Computed values

NaRb$_2$TlF$_6$ [#148], ε$_{biax}$ = -2.25% in the (0001) plane by r²SCAN => strain along the (0001) plane normal 2.395 %
ordered Mg$_{0.5}$Zn$_{0.5}$O [#160], ε$_{biax}$ = -1% in the (0001) plane by PBEsol => strain along the (0001) plane normal 0.755 %
Ga$_2$Al$_2$N$_3$As [#156], ε$_{biax}$ = +3% in the (0001) plane by r²SCAN => strain along the (0001) plane normal -2.103 %
2H-SnS2 [P-3m1], -3% biaxial strain in the (0001) plane by r2SCAN+D3(BJ) => strain along the (0001) plane normal 2.100 %
ordered Hf$_{0.5}$Zr$_{0.5}$S$_{1.5}$Te$_{0.5}$ [#156], ε$_{biax}$ = -0.75% in the (0001) plane by r2SCAN+D3(BJ) => strain along the (0001) plane normal 0.339 %
ZrTi$_2$Ni$_3$Si$_3$ [#156], ε$_{biax}$ = +1.5% in the (0001) plane by r²SCAN => strain along the (0001) plane normal -0.964 %
Ga$_2$AlNP$_2$ [#156], ε$_{biax}$ = +2% in the (0001) plane by r²SCAN => strain along the (0001) plane normal -0.880 %
ZrSn$_2$Se$_4$Te$_2$ [#156], ε$_{biax}$ = +1.5% in the (0001) plane by r2SCAN+D3(BJ) => strain along the (0001) plane normal -1.378 %
AlB$_5$N$_6$ [#156], ε$_{biax}$ = +2.25% in the (0001) plane by r²SCAN => strain along the (0001) plane normal -0.375 %
Mo2STe3 [P-3m1], -1% biaxial strain in the (0001) plane by r2SCAN+rVV10 => strain along the (0001) plane normal 0.512 %
2H-TaS2 [P63/mmc], +1.5% biaxial strain in the (0001) plane by r2SCAN+D3(BJ) => strain along the (0001) plane normal -0.412 %
hexagonal Mg$_3$BN$_3$, ε$_{biax}$ = -1.5% in the (0001) plane by HSE06 => strain along the (0001) plane normal 0.723 %
LaAl$_2$Si$_2$ [#164], ε$_{biax}$ = +1% in the (0001) plane by r²SCAN => strain along the (0001) plane normal -0.782 %
ordered Ge$_{0.3}$Si$_{0.7}$ [#160], ε$_{biax}$ = +1.5% in the (0001) plane by HSE06 => strain along the (0001) plane normal -0.560 %
Ti$_3$S$_2$Se$_4$ [#156], ε$_{biax}$ = -1% in the (0001) plane by r2SCAN+D3(BJ) => strain along the (0001) plane normal 0.575 %
alpha-B [R-3m], -1.2% biaxial strain in the (0001) plane by r²SCAN => strain along the (0001) plane normal 0.155 %
InGa$_2$AsSb$_2$ [#156], ε$_{biax}$ = -2.4% in the (0001) plane by r²SCAN => strain along the (0001) plane normal 1.233 %
In$_2$AlN$_3$ [#156], ε$_{biax}$ = -1% in the (0001) plane by r²SCAN => strain along the (0001) plane normal 0.549 %
YAlO$_3$ [#156], ε$_{biax}$ = -1% in the (0001) plane by r²SCAN => strain along the (0001) plane normal 1.339 %
MgCdS2 [R3m], +0.75% biaxial strain in the (0001) plane by r²SCAN => strain along the (0001) plane normal -0.626 %
AgCuAl$_2$O$_4$ [#187], ε$_{biax}$ = +0.5% in the (0001) plane by r²SCAN => strain along the (0001) plane normal -0.143 %
MoRuIrO$_6$ [#156], ε$_{biax}$ = -0.5% in the (0001) plane by r²SCAN => strain along the (0001) plane normal 0.397 %
TiSnS4 [P3m1], -2% biaxial strain in the (0001) plane by r2SCAN+D3(BJ) => strain along the (0001) plane normal 1.109 %
laitakarite (Bi$_4$Se$_3$), ε$_{biax}$ = +2% in the (0001) plane by r2SCAN+D3(BJ) => strain along the (0001) plane normal -2.679 %